Simulation summary

GaN(10-10), with one OH on each top Ga and one H on each top N, after adsorbing 2.0 HF per nm², 0.99 nm² cell
functional: HSE06//r²SCAN+rVV10
remark: a rebuilt layer, which a real surface needn't reach
change in vacuum level on surface modification, aligned to the potential in the slab interior: -0.39 eV

Zn substituting for Ti at the (113) twin boundary in C54 TiSi2, one solute atom per 0.72 nm², with a the shortest axis and c the longest
functional: GGA-PBEsol
remark: not checked against measurements
solute segregation energy to the energetically preferred site from a substitutional site in bulk TiSi₂ (negative if bound): -1.64 eV